formula, space group, theory, result
(100) FeB-type PtY surface, -, r²SCAN+rVV10, work function φ 2.6 eV
Ba3Pb4Rh4, I4/mmm, PBE, average volume per atom 29 Å3/atom